PBEsol run on Nb3Sb [#131], neutral carbon interstitial defect, -2.4% biaxial strain in the (001) plane, 32-atom supercell finished: DOS near E_F (about ±0.4 eV) = 0.473 states/eV per atom
PBEsol run on α-titanium finished: DOS near E_F (about ±0.4 eV) = 1.310 states/eV per atom
revPBE run on Cd3SnS4 [#65], arsenic-on-sulfur substitution (next to 4 Cd and 2 Sn), 25% As doping (remark: doubtful: the average over energy may be far from the value at the Fermi level itself, and can even change the other way) finished: DOS near E_F (about ±0.4 eV) = 0.198 states/eV per atom
r2SCAN run on Ti3CN2 [P-1], As substituting for N (site 3 of 3), 1 in 12 finished: DOS near E_F (about ±0.4 eV) = 0.348 states/eV per atom
r2SCAN run on HfZr2AlC4 [#47], niobium-on-zirconium substitution, 12.5% Nb doping finished: DOS near E_F (about ±0.4 eV) = 0.316 states/eV per atom
PBE run on Ta2NbC3 [#164], lead-on-tantalum substitution, 1 of 8 replaced finished: DOS near E_F (about ±0.4 eV) = 0.309 states/eV per atom
r2SCAN+SOC run on HfNbCN [#160], boron-on-carbon substitution, 1 of 7 replaced finished: DOS near E_F (about ±0.4 eV) = 0.308 states/eV per atom
PBEsol run on ScGaAl2As4 [#139] (remark: doubtful) finished: DOS near E_F (about ±0.4 eV) = 0.391 states/eV per atom